DFT results

PZT 50/50 (Pb2ZrTiO6) (R3m), zirconium-site lithium by hybrid DFT (HSE06) (remark: a lower state may be missing; a further charge may be stable) => highest stable charge state 3 e
h-BN (P63/mmc), interstitial Cu by hybrid DFT (HSE06) (remark: a lower state may be missing; this method missed its lab check) => highest stable charge state 1 e, lower end of the stable charge-state range -1 e
ordered Mg0.125Zn0.875Se (F-43m), zinc-site rhodium, an ordered alloy, on the 4b site with 4 Se neighbours at a mean 2.47 Å by DD-RSH-CAM => highest stable charge state 1 e, lower end of the stable charge-state range -1 e
GaAlSb2 (P-4m2), Ca on Ga's site, an ordered alloy by DD-RSH-CAM (remark: this method missed its lab check) => highest stable charge state 0.00 e, lower end of the stable charge-state range -1 e
ordered Ga0.25Al0.75P (P-43m), phosphorus-site silicon, an ordered alloy by DD-RSH-CAM (remark: this method missed its lab check) => highest stable charge state 1 e, lower end of the stable charge-state range -1 e
C-type lanthanum oxide, lanthanum-site arsenic, on the 8a site with 6 O neighbours at a mean 2.45 Å by r2SCAN with HSE06 band edges (remark: a further charge may be stable) => highest stable charge state 2 e, lower end of the stable charge-state range 0.00 e
Al4Sb3As (P-43m), Nb on Al's site, an ordered alloy by r2SCAN+rVV10 with HSE06 band edges => highest stable charge state 1 e, lower end of the stable charge-state range 0.00 e
Ga7AlAs8 (F-43m), Ni on Ga's site, an ordered alloy, on the 4a site with 4 As neighbours at a mean 2.46 Å by DD-RSH-CAM (remark: a further charge may be stable; this method missed its lab check) => highest stable charge state 0.00 e, lower end of the stable charge-state range -1 e
monoclinic As2Se3 (P21/c), Sc on As's site, on the 4e site with 3 Se neighbours at a mean 2.42 Å by r2SCAN+rVV10 with HSE06 band edges (remark: a charge may not be stable; a further charge may be stable) => highest stable charge state 2 e
ordered In0.25Al0.75P (P-43m), indium-site molybdenum, an ordered alloy by hybrid DFT (HSE06) => highest stable charge state 1 e, lower end of the stable charge-state range -1 e
rock-salt lead selenide, lead-site lithium by DD-RSH-CAM (remark: this method missed its lab check) => highest stable charge state 0.00 e, lower end of the stable charge-state range -1 e
ordered Mg0.25Zn0.75Se (P-43m), zinc-site nickel, an ordered alloy by hybrid DFT (HSE06) (remark: this method missed its lab check) => highest stable charge state 0.00 e, lower end of the stable charge-state range -1 e
CaF2 (Fm-3m), K on Ca's site by r2SCAN with HSE06 band edges (remark: a further charge may be stable; this method missed its lab check) => highest stable charge state 0.00 e, lower end of the stable charge-state range -1 e
zinc-blende gallium phosphide, gallium-site strontium by hybrid DFT (HSE06) (remark: not checked against measurements) => highest stable charge state 1 e, lower end of the stable charge-state range -1 e
ordered InAs0.25P0.75 (P-43m), palladium interstitial defect, an ordered alloy by r2SCAN+rVV10 with HSE06 band edges (remark: a lower state may be missing) => highest stable charge state 1 e, lower end of the stable charge-state range 0.00 e
ordered Mg0.5Zn0.5Se (P-4m2), magnesium-site strontium, an ordered alloy by r2SCAN+rVV10 with HSE06 band edges (remark: a further charge may be stable) => highest stable charge state 1 e, lower end of the stable charge-state range 0.00 e